Calculated properties

RPBE//rev-vdW-DF2 predicts that atomic silicon adlayer on the θ-CuAl2(101) surface with Al/Cu termination (slab cell with a surface area of 1.41 nm²) (remark: not checked against measurements; the surface itself rearranges) has an average formation energy per adsorbed species at 12.8 per square nanometre, relative to SiH4 and H2 in the gas phase of 0.16 eV and an average formation energy per adsorbed species at 14.9 per square nanometre, relative to SiH4 and H2 in the gas phase of 0.17 eV.